- hexagonal lanthanum sesquioxide, hafnium–hydrogen defect pair (Hf_{La}–H_{i}), charge +2, C1 symmetry, local vibrational mode: the highest of 3 found about its light atoms, mainly a stretch of O-H: r2SCAN meta-GGA (remark: rough, as the stretch pulls hard on its neighbours) isotope shift of the harmonic wavenumber (D in place of the defect's H) -858.6 cm-1, harmonic H/D wavenumber ratio (D in place of the defect's H) 1.370, isotope shift of the harmonic wavenumber (¹⁸O in place of ¹⁶O at an O 0.99 Å from the defect's H) -11.3 cm-1
- cubic yttrium sesquioxide, aluminum–nitrogen defect pair (AlY–NO), charge -1, C1 symmetry, local vibrational mode: the only one found about its light atoms: r2SCAN meta-GGA (remark: its lab check passed, but had no case like this; may lie within the host's longitudinal optical band) isotope shift of the harmonic wavenumber (¹⁵N in place of ¹⁴N at the defect's N) -3.2 cm-1
- argutite (germanium(IV) oxide), vacancy–hydrogen defect pair (v_{O}–H_{i}), charge +1, C2v symmetry, local vibrational mode: the highest of 3: r2SCAN meta-GGA (remark: the H fills the vacancy) isotope shift of the harmonic wavenumber (D in place of the defect's H) -346.7 cm-1, harmonic H/D wavenumber ratio (D in place of the defect's H) 1.363
- zinc monoxide (ZnO), copper–lithium defect pair (Cu_{Zn}–Li_{i}), charge 0, Cs symmetry, local vibrational mode: the 2nd highest of 7: r2SCAN meta-GGA (remark: its lab check passed, but had no case like this) isotope shift of the harmonic wavenumber (⁶Li in place of ⁷Li at the defect's Li) 36.1 cm-1
- gallium mononitride (GaN), aluminum–beryllium defect pair (Al_{Ga}–Be_{i}), charge +2, Cs symmetry, local vibrational mode: the 3rd highest of 10 found about its light atoms: r2SCAN meta-GGA (remark: further local modes may be missing) isotope shift of the harmonic wavenumber (¹⁵N in place of ¹⁴N at an N 1.83 Å from the defect's Al) -10.1 cm-1
- gallium monoarsenide (GaAs), beryllium–oxygen defect pair (BeGa–OAs), charge 0, C3v symmetry, local vibrational mode: the 3rd highest of 3, shared by the defect's O and Be: r2SCAN meta-GGA isotope shift of the harmonic wavenumber (¹⁸O in place of ¹⁶O at the defect's O) -2.3 cm-1